At the DFT (PBEsol) level, Th2N2BrCl (P4mm) ((1+1) SL) shows a bulk modulus of 76 GPa. At the SevenNet-0 (machine-learned potential) level, Sc2AlGaN4 (P4/mmm) ((1+1) SL) shows a bulk modulus of 218 GPa. At the SevenNet-0 (machine-learned potential) level, Sc2GaAlO6 (R3) shows a bulk modulus of 178 GPa. At the DFT (PBEsol) level, Al3PSbAs (Pmm2) (1 + 1 superlattice) shows a bulk modulus of 69 GPa. At the SevenNet-0 (machine-learned potential) level, ZnFeCo2 (P4/mmm) shows a bulk modulus of 143 GPa. At the GFN1-xTB (tight binding) level, MoWS2Se2 (P-6m2) ((1+1) SL) (remark: doubtful: it relaxed to a cell whose proportions differ from the given one's by over 8%) shows a bulk modulus of 56 GPa. At the PET-OMAD-S (machine-learned potential) level, Au3CuSn2Sb2 (P2/m) ((1+1) SL) shows a bulk modulus of 89 GPa. At the SevenNet-l3i5 (machine-learned potential) level, TaNbO4F2 (P4/mmm) (1 + 1 superlattice) shows a bulk modulus of 171 GPa.